Calculations on Rb3AsSe4 in Pnma, No. 62 with r2SCAN+rVV10 yield a frequency of the highest phonon mode of 305 1/cm, a highest long-wavelength LO phonon frequency ωLO of 305 1/cm, an average phonon frequency of 112 1/cm, an equivalent Debye temperature for the first phonon frequency moment of 214 K, a largest gap in the vibrational density of states (VDOS) of 72 1/cm and a zero-point energy of 20.8 meV atom⁻¹. Calculations on RbLiHfS3 in Cmcm with DFT (r2SCAN) yield a frequency of the highest phonon mode of 525 1/cm, a highest long-wavelength LO phonon frequency ωLO of 525 1/cm, an average phonon frequency of 219 1/cm, an equivalent Debye temperature for the first phonon frequency moment of 420 K, a largest gap in the vibrational density of states (VDOS) of 67 1/cm and a zero-point energy of 40.7 meV atom⁻¹. Calculations on CaMg2Ti2O7 in Cmc21 with DFT (r2SCAN) yield a frequency of the highest phonon mode of 792 1/cm, a highest long-wavelength LO phonon frequency ωLO of 792 1/cm, an average phonon frequency of 372 1/cm, an equivalent Debye temperature for the first phonon frequency moment of 713 K, a largest gap in the vibrational density of states (VDOS) of 0 1/cm and a zero-point energy of 69.1 meV atom⁻¹. With DFT (r2SCAN), we obtain for Ba4Cu3ScO9 in Pm-3n, No. 223 (remark: may be too low, without LO-TO splitting) a frequency of the highest phonon mode of 713 1/cm.